{"compound": "Rh₂CoSe₃S", "space_group": "R3̄m, #166", "method": "HSE06", "remark": "doubtful: it includes the strain energy of another functional's geometry", "formation energy [eV/atom]": -0.39}
{"compound": "Mo₆VNb₅Si₄", "space_group": "C2, #5", "method": "PET-MAD-S 1.6 (machine-learned potential)", "formation energy [eV/atom]": -0.41}
{"compound": "Bi₂BaB₂O₇", "space_group": "R32, #155", "method": "PBEsol+D3(BJ)", "formation energy [eV/atom]": -2.18}
{"compound": "SnZn₅Ca₅Li", "space_group": "Imm2, #44", "method": "SG4", "formation energy [eV/atom]": -0.23}
{"compound": "TaMo3C2N2", "space_group": "P-6m2", "method": "r2SCAN", "formation energy [eV/atom]": -0.52}
{"compound": "TaCs₂Br₃ClI₂", "space_group": "Fmm2, #42", "method": "r2SCAN", "formation energy [eV/atom]": -1.57}
{"compound": "InSbGeTe4", "space_group": "R3m", "system": "sheet, 1 layer", "method": "SevenNet-0 (machine-learned potential)", "remark": "doubtful: it includes the strain energy of another functional's geometry", "formation energy [eV/atom]": -0.20}
{"compound": "Cu₅Pt", "space_group": "P2/m, #10", "method": "r2SCAN", "formation energy [eV/atom]": -0.08}
{"compound": "AgCuAl2Se4", "space_group": "Amm2", "method": "optB88-vdW", "remark": "doubtful: it includes the strain energy of another functional's geometry", "formation energy [eV/atom]": -0.63}
{"compound": "GaAg₂BaGe", "space_group": "P4/nmm, #129", "method": "LDA", "formation energy [eV/atom]": -0.36}
{"compound": "Mn₂CaNP", "space_group": "Cmcm, #63", "method": "r2SCAN", "formation energy [eV/atom]": -0.82}
{"compound": "Mo₂W₅C₇", "space_group": "P6̄m2, #187", "method": "r2SCAN", "formation energy [eV/atom]": -0.22}
{"compound": "NaCeSe2", "space_group": "R-3m", "method": "MACE-MPA-0+D3(BJ) (machine-learned potential)", "formation energy [eV/atom]": -1.64}
{"compound": "Au₂Ca₂Ba", "space_group": "I4/mmm, #139", "method": "r2SCAN+SOC", "remark": "doubtful: it includes the strain energy of another functional's geometry", "formation energy [eV/atom]": -0.66}
{"compound": "Na₂Co₂CaBa₃N₂", "space_group": "Fmmm, #69", "method": "HSE06", "formation energy [eV/atom]": 0.07}
{"compound": "SrRu2O6", "space_group": "P-31m", "method": "PBEsol", "formation energy [eV/atom]": -1.56}